Computed values

We ran harmonic transition-state theory on optB88-vdW//rev-vdW-DF2 on Ru(PF2)2(PF3)2* → Ru(PF2)2(PF3)* + PF3* on Ru(0001) (remark: the same calculation in rev-vdW-DF2 missed its lab check on barriers; a ligand is bound by another atom than usual) and found that its log10 of the reverse reaction rate per site in s⁻¹ at unit coverages and 300 °C is 3.4.

We ran HSE on Zn on Ga's site next to interstitial H in InGaZnO4 in P2/m (Ga and Zn ordered in rows, charge +1, spin 1/2, about C1 symmetry, nucleus: Ga with 5 O at 1.85 to 2.14 Å, 1.94 Å from the atom with the most spin) (remark: the isotropic part lacks core polarization) and found that its A_iso(⁶⁹Ga) is -67.7 MHz and its axial hyperfine coupling constant b of ⁶⁹Ga (with A∥ = a + 2b) is 0.99 MHz.

We ran r²SCAN on the nearest metal to an H on metal at an O vacancy holding one H (charge +1) in amorphous oxide with a metal composition of In:Ga:Zn = 3:1:1 (remark: such values missed their lab check; a learned potential made the glass) and found that its magnitude of the ⁷¹Ga quadrupole coupling constant C_Q, averaged over 4 sites where the metal is Ga is 11.0 MHz, its lowest gallium-71 quadrupolar coupling magnitude C_Q across 4 sites where the atom is gallium is 6.7 MHz, its highest gallium-71 quadrupolar coupling magnitude C_Q across 4 sites where the atom is gallium is 13.8 MHz and its standard deviation (1σ) of the magnitude of the ⁷¹Ga quadrupolar coupling constant C_Q over 4 sites where that atom is Ga is 3.1 MHz.

When the splitting of a free RuOI molecule into neutral RuI and O fragments is calculated with ωB97M-V//ωB97X-D3(BJ) (remark: not checked against measurements; unsure, as CCSD(T) disagrees; a ground state's spin is unsure), the bond dissociation energy at 0 K is 4.39 eV.

We ran r²SCAN with HSE06 band edges + a polaron self-interaction correction on a Li atom occupying a Be lattice site (LiBe) in wurtzite BeO (remark: such peaks were too low in GaN; this method missed its lab check on levels) and found that its PL band maximum ħω_max for radiative capture of a CBM electron in charge state 0 is 6.37 eV.

We ran r²SCAN+rVV10 on AlMe3 adsorbed on fluorinated rutile TiO2(110), with 5.2 terminal F and 5.2 bridging F per nm² (coverage 0.87 per nm², intact) (remark: the gap nearly closes, so it's sensitive to the cell and method; the surface is metastable, as it has a lower form; at best metastable, as a reacted form is lower in r2SCAN+rVV10) and found that its Bader charge on the adsorbate (net, positive for electron loss) is 0.17 e and its adsorption-induced vacuum level shift is -0.38 eV.

We ran RPBE ΔSCF on r²SCAN+rVV10 geometries on a surface Mo atom (bonded to O and 10 Mo, and to Cl of the adsorbate; 1.1 Å below the adsorbate-free surface's top heavy atom; one of 2 alike) beside reacted AlCl3 (split into AlCl2 (on O) and Cl (on Mo)) on Mo(110), with half a layer of O in threefold hollows (2×1) (coverage 0.89 per nm²) (remark: its lab check passed, but had no case like this; other products may be lower) and found that its EB(Mo 3d5/2) (EF = 0, calibrated to one experimental line) is 228.08 eV and its Mo 3d5/2 CLS relative to the substrate component is 0.18 eV.

When heavily doped InP (F-43m) with 1.56% substitution of P by C ([C] = 3.1×10²⁰ cm⁻³) (periodic array of neutral dopants, at the undoped r2SCAN+rVV10 lattice, no spin-orbit coupling) is calculated with r²SCAN (remark: not checked against measurements), the Fermi level position below the valence band maximum is 0.109 eV and the εc − εF is 1.135 eV.

We ran HSE06 on r²SCAN geometries on a Zn atom (bonded to 4 O; to 5 O without the defect; 1.60 Å from the defect) at an O vacancy (charge 0; the missing O was bonded to 1 Ga and 2 Zn; nearest metals Ga at 1.5 Å, Zn at 1.6 Å, Zn at 1.7 Å, Zn at 3.2 Å and Ga at 3.3 Å) in amorphous oxide with a metal composition of In:Ga:Zn = 1:1:2 (remark: such values missed their lab check; a learned potential made the glass) and found that its ⁶⁷Zn NQCC (C_Q) is 22.4 MHz.

We ran r²SCAN on a Re substitutional (ReSi) in diamond cubic Si in Fd-3m, #227 (net spin 1 μB at charge 0 and 0 μB at charge -1) (remark: such barriers missed their lab check, and real ones can be far lower) and found that its Eb,n (classical, CC diagram, q = 0 before capture) is 1.40 eV, its Eb (Marcus), electron capture, q = 0 is 1.50 eV and its Marcus-theory energy barrier to hole capture, initial charge -1 is 0.15 eV.

We ran ωB97X-D3(BJ) on gaseous GaMe2(StBu)⁺ (doublet, cation of: (tert-butanethiolato)dimethylgallium) and found that its Hirshfeld atomic charge of Ga is 0.56 e, its Hirshfeld partial charge on each Me ligand is -0.04 e, its Hirshfeld charge on the tert-butanethiolato ligand is 0.53 e, its Hirshfeld spin density on Ga is 0.02, its Hirshfeld spin population of each methyl group bound to the central atom is 0.02 and its Hirshfeld spin population on the tert-butanethiolato ligand is 0.94.

We ran GGA-PBEsol on Ga-doped monoclinic Hf0.75Zr0.25O2 (P21/c) with Ga on 6.25% of cation sites and charge-compensating vacancies on 1.56% of O sites (stress-free, one quasi-random Hf23Zr7Ga2O63 cell) and found that its orientationally averaged static dielectric constant, clamped cell is 18.7, its smallest principal static relative permittivity, strain-clamped is 15.7, its intermediate principal value of the clamped static dielectric tensor is 19.3 and its largest principal static εr at constant strain is 21.0.

When solid Ni(C6H14NO)2 (C6H14NO has SMILES CN(C)C(C)(C)C[O-]) (molecular crystal, space group Pbca, 4 formula units per primitive cell) is calculated with r²SCAN+rVV10//rev-vdW-DF2 (remark: the same calculation in rev-vdW-DF2 missed its lab check on differences between like compounds; melting and decomposition are ignored), the log₁₀(P_sat/Pa) at 25 °C is -6.6, the log₁₀(P_sat/Pa) at 125 °C is -0.8, the log₁₀(P_sat/Pa) at 175 °C is 1.1, the log₁₀(P_sat/Pa) at 225 °C is 2.6 and the T_subl at p_sat = 1 Torr is 482 K.

When the gas-phase DI channel e⁻ + RuOBr2 → 2e⁻ + RuOBr⁺ + Br is calculated with CCSD(T)//ωB97X-D3(BJ) (remark: not checked against measurements; some of this molecule's thresholds have a large triples correction; a ground state's spin is unsure; spin-contaminated), the 0 K thermochemical limit for the reaction is 11.95 eV.

When the reaction C4H12NSi* + H2 → C4H13NSi + H* at a full inhibitor layer of bis(dimethylamino)dimethylsilane (bound by SiMe2(NMe2)2 + H* → SiC4H12N* + C2H7N; 2.0 per nm²) on β-Si3N4(0001) with surface group densities of 6.0 nm⁻² (OH) and 6.0 nm⁻² (NH) (1.50 nm² cell) is calculated with r²SCAN+rVV10 (remark: this method missed its lab check on layers' densities and losses; the slab has a lower form), the activation barrier from the adsorbed state is 2.57 eV, the ΔE‡ relative to the separated reactants is 2.55 eV, the ΔE, separated reactants → adsorbed products is 1.12 eV, the reaction energy including product desorption, relative to the separated reactants is 1.66 eV and the energy required to desorb the gaseous product is 0.54 eV.

When the Σ3 (110)/(114)[1-10] asymmetric tilt grain boundary in diamond-cubic Ge is calculated with r²SCAN (remark: not checked against measurements), the Griffith work of fracture of the perfect crystal on the boundary planes is 2.56 J m⁻².